ωB97M-V//r2SCAN+rVV10 with a CCSD(T) cluster correction gives the reaction Si2H6(g) + H* → SiH3* + SiH4(g) (exchange with a surface group; the molecule's Si atom gives one of its own H atoms to the leaving group, and takes the surface's) at a surface Si atom that is rebonded to a step on hydrogen-terminated Si(001)-2×1 surface with SB steps in the rebonded configuration (4.73 nm² surface cell) (remark: not checked against measurements) an adsorption energy before reaction (negative if bound) of -0.53 eV, a reaction energy with both reactants and products at infinite separation of -0.33 eV, a reaction energy ΔE, separated reactants → adsorbed products (before desorption) of -0.61 eV and an energy of desorption of the gaseous product of 0.28 eV.

ωB97M-V//r2SCAN+rVV10 predicts that the reaction O-Mo(NMe2)3* + H2O → O-Mo(NMe2)2(OH)* + HNMe2 (co-reactant's ligand exchange; following O-H* + Mo(NMe2)4 → O-Mo(NMe2)3* + HNMe2; the grafted Mo is bonded to one O of the surface) on SiO₂(101) surface (α-cristobalite) bearing 4.9 OH/nm² as single silanols (1.63 nm² surface cell) (remark: not checked against measurements) has an adsorption energy before reaction (negative if bound) of -0.58 eV and a reaction energy with both reactants and products at infinite separation of 0.16 eV.

HSE06-D3(BJ)//r2SCAN+rVV10 predicts that the ligand transfer Cl* + Al(CH3)3 → CH3* + AlCl(CH3)2, which hands CH3 to a top Zn atom (originally bonded to 4 Cl) on δ-phase ZnCl₂(100) (1.82 nm² surface cell) (remark: not checked against measurements) has an adsorption energy before reaction (negative if bound) of -0.57 eV, an energy of the separated products relative to the separated reactants of 0.49 eV, a reaction energy before product desorption, relative to the separated reactants of -0.14 eV, a ΔE_des of the gaseous product of 0.63 eV and an energy of the separated products relative to the separated reactants, in the most stable surface configuration found of 0.31 eV.

HSE06-D3(BJ)//r2SCAN+rVV10 with a ωB97M-V cluster correction predicts that the etch step (*Ge)SiH2F + H(g) → *Ge• + SiH3F(g) (H• breaking the last Si-Ge back bond, from the Si side) on (111)-oriented germanium in which every top surface atom carries one H atom (1.25 nm² surface cell) (remark: not checked against measurements) has a reactant adsorption energy (negative if bound) of 0.08 eV, an E_rxn (non-interacting products minus non-interacting reactants) of -1.20 eV, an energy of the adsorbed products relative to the separated reactants of -1.45 eV and a desorption energy E_des of the volatile product of 0.25 eV.

rev-vdW-DF2//r2SCAN+rVV10 predicts that the reaction MoF6 → MoF5* + F* (dissociative adsorption) on bare Ru(0001) surface (1.01 nm² surface cell) (remark: not checked against measurements) has an adsorption energy before reaction (negative if bound) of -1.50 eV, an energy of reaction, from isolated reactants to product of -1.90 eV and a product energy referenced to the separated reactants, at the energetically preferred site found of -2.09 eV.

rev-vdW-DF2//r2SCAN+rVV10 gives the etch step (*GeH)(*Si)2SiH + HF(g) → (*Si)2SiHF + *GeH2 (HF breaking the Si-Ge dimer bond) on H-covered Si₀.₅Ge₀.₅(100) surface (2×1, 1 H on each dimer atom) (initial d(Si–H) = 1.49 Å, d(Si–Si) = 2.35 and 2.36 Å, d(Si–Ge) = 2.46 Å at the reacting Si, 2.46 Å bond cleaved, 1.22 nm² supercell) (remark: not checked against measurements; one random arrangement of the alloy) a reactant adsorption energy (negative if bound) of -0.16 eV and a ΔE_rxn from isolated reactants to product of -1.07 eV.

RPBE//r2SCAN+rVV10 predicts that the reaction O-H* + TiCl4 → O-TiCl3* + HCl (first ligand exchange) on amorphous Ta₂O₅ with 4.7 OH/nm² (1.27 nm² surface cell) (remark: not checked against measurements; one patch of a glass that a learned potential made) has an adsorption energy before reaction (negative if bound) of 0.11 eV, a reaction energy with both reactants and products at infinite separation of -0.19 eV, an energy of reaction from isolated reactants to isolated products, at the best site identified of 0.25 eV, a reaction energy ΔE, separated reactants → adsorbed products (before desorption) of -0.25 eV and an energy of desorption of the gaseous product of 0.06 eV.

r2SCAN+rVV10 predicts that the etch step CCl4(g) → CCl3 (on 3 Cu) + Cl (on 3 Cu), where the CCl3 is held only through its Cl, with no bond from its C to the surface (CCl4 breaking its C-Cl bond) on bare Cu(111) surface (0.88 nm² surface cell) (remark: not checked against measurements) has an adsorption energy before reaction (negative if bound) of -0.56 eV.

HSE06-D3(BJ)//r2SCAN+rVV10 with a CCSD(T) cluster correction predicts that the reaction N-H* + SiH2Cl2 → N-SiHCl2* + H2 (first ligand exchange) on β-Si₃N₄(0001) surface with 6.0 NH₂/nm² and 6.0 NH/nm² (1.50 nm² supercell) (remark: not checked against measurements) has a reactant adsorption energy (negative if bound) of -0.62 eV.

RPBE//r2SCAN+rVV10 predicts that the reaction SiH3CH3(g) → SiH2CH3* + H* (dissociative adsorption) at the two atoms of one dimer (bare Si and bare Si) on adsorbate-free Si(001)-(2×1) with one Sb atom immediately below the reaction site (2.36 nm² surface cell) (remark: not checked against measurements) has an adsorption energy before reaction (negative if bound) of -0.03 eV and an energy of reaction, from isolated reactants to product of -1.50 eV.

r2SCAN+rVV10 gives the reaction SiH4(g) → SiH3* + H* (dissociative adsorption; SiH3 goes to the P atom and H to the In atom) at two top atoms that surface each other across a trough (bare In and bare P) on InP(110) (clean surface) (1.47 nm² supercell) (remark: not checked against measurements) a reactant adsorption energy (negative if bound) of -0.36 eV and a reaction energy ΔEr with respect to the isolated reactants of -0.34 eV.

r2SCAN+rVV10 predicts that the reaction N-H* + Hf(NMe2)4 → N-Hf(NMe2)3* + HNMe2 (first ligand exchange) on AlN(101̄0), outermost Al atoms each bonded to one NH₂, outermost N atoms each bonded to one H (0.93 nm² surface cell) (remark: not checked against measurements) has an adsorption energy before reaction (negative if bound) of -1.09 eV, a reaction energy with both reactants and products at infinite separation of -0.80 eV, an energy of reaction from isolated reactants to isolated products, at the best site identified of -0.89 eV, a reaction energy ΔE, separated reactants → adsorbed products (before desorption) of -1.20 eV and an energy of desorption of the gaseous product of 0.40 eV.

HSE06-D3(BJ)//r2SCAN+rVV10 predicts that the ligand transfer O* + MoF6 → O-MoF5* + F*, which hands F to a top Al atom (originally bonded to 3 O) on unmodified α-Al₂O₃(0001) surface (1.37 nm² surface cell) (remark: not checked against measurements) has an adsorption energy before reaction (negative if bound) of -2.20 eV.

RPBE//r2SCAN+rVV10 predicts that the reaction O-Hf(C5H5)(NMe2)2* + H2O → O-Hf(C5H5)(NMe2)(OH)* + HNMe2 (co-reactant's ligand exchange; following O-H* + HfCp(NMe2)3 → O-Hf(C5H5)(NMe2)2* + HNMe2; the grafted Hf is bonded to one O and one OH of the surface) on hydroxyl-terminated hexagonal La₂O₃(0001) with a surface OH density of 10.0 nm⁻² (1.20 nm² surface cell) (remark: not checked against measurements) has an adsorption energy before reaction (negative if bound) of -0.32 eV and a reaction energy ΔE, separated reactants → adsorbed products (before desorption) of -0.06 eV.

RPBE//r2SCAN+rVV10 gives the reaction MoF6 → MoF5* + F* (dissociative adsorption) on bare Mo(110) (1.12 nm² cell) (remark: not checked against measurements) an adsorption energy before reaction (negative if bound) of -1.41 eV.

RPBE//r2SCAN+rVV10 gives the reaction SiMe3(NMe2) → SiMe3* + NMe2* (dissociative adsorption) on bare amorphous HfO2 (1.19 nm² cell) (remark: not checked against measurements; one patch of a glass that a learned potential made) a reactant adsorption energy (negative if bound) of 0.19 eV, a reaction energy ΔEr with respect to the isolated reactants of -0.40 eV and a reaction energy (from the separated reactants to the product, at the best site found) of -0.52 eV.